Simulation summary

gas-phase ion-pair formation e⁻ + AlHPh → AlPh⁺ + H⁻ + e⁻ by r2SCAN-D4//ωB97X-D3(BJ) (remark: not checked against measurements) => E<sub>th</sub> (thermochemical, 0 K) 8.85 eV
gas-phase dissociative ionization e⁻ + Si(OMe)2(OtBu) → Si(OMe)2⁺ + OtBu + 2 e⁻ by B2GP-PLYP-D3(BJ)//ωB97X-D3(BJ) (remark: not checked against measurements) => E<sub>th</sub> (thermochemical, 0 K) 11.38 eV
gas-phase ion-pair formation e⁻ + 2-C5F8 → CF3CCCF2⁻ + CF3⁺ + e⁻, parent molecule: octafluoro-2-pentyne by B2GP-PLYP-D3(BJ)//ωB97X-D3(BJ) (remark: not checked against measurements) => E<sub>th</sub> (thermochemical, 0 K) 10.44 eV
H atom elimination from PH<sub>3</sub> upon gas-phase electron capture to leave the PH<sub>2</sub>⁻ anion by PBE0-D3(BJ)//ωB97X-D3(BJ) (remark: not checked against measurements) => E<sub>th</sub> (thermochemical, 0 K) 2.22 eV
the gas-phase dissociative electron attachment e⁻ + P(O)H2 → PH2⁻ + O by CCSD(T)//ωB97X-D3(BJ) (remark: not checked against measurements) => E<sub>th</sub> (thermochemical, 0 K) 3.35 eV
SeH + I⁺ + 2e⁻ channel in the electron ionization of gas-phase SeHI by PBE0-D3(BJ)//ωB97X-D3(BJ) (remark: not checked against measurements) => E<sub>th</sub> (thermochemical, 0 K) 12.15 eV
gas-phase dissociative electron attachment e⁻ + AlH(NMe2) → Al(NMe2) + H⁻ by r2SCAN-D4//ωB97X-D3(BJ) (remark: not checked against measurements) => E<sub>th</sub> (thermochemical, 0 K) 1.31 eV
electron-induced dipolar dissociation of gaseous BOF into F⁻ and BO⁺ by B2GP-PLYP-D3(BJ)//ωB97X-D3(BJ) (remark: not checked against measurements) => E<sub>th</sub> (thermochemical, 0 K) 16.56 eV
reaction Co(SiCl<sub>3</sub>)(CO)(g) + e⁻ → Co(CO)⁺(g) + SiCl<sub>3</sub>(g) + 2e⁻ by r2SCAN-D4//ωB97X-D3(BJ) (remark: not checked against measurements) => E<sub>th</sub> (thermochemical, 0 K) 10.02 eV
gas-phase dissociative ionization e⁻ + SiH3(NsBu2) → SiH3⁺ + NsBu2 + 2 e⁻ by ωB97M-V//ωB97X-D3(BJ) (remark: not checked against measurements) => E<sub>th</sub> (thermochemical, 0 K) 11.72 eV
gas-phase DEA channel Si(SH)<sub>2</sub> + e⁻ → Si(SH) + SH⁻ by r2SCAN-D4//ωB97X-D3(BJ) (remark: not checked against measurements) => E<sub>th</sub> (thermochemical, 0 K) 1.27 eV
the gas-phase dissociative electron attachment e⁻ + InMe(NMe2)2 → InMe(NMe2) + NMe2⁻ by B2GP-PLYP-D3(BJ)//ωB97X-D3(BJ) (remark: not checked against measurements) => E<sub>th</sub> (thermochemical, 0 K) 2.03 eV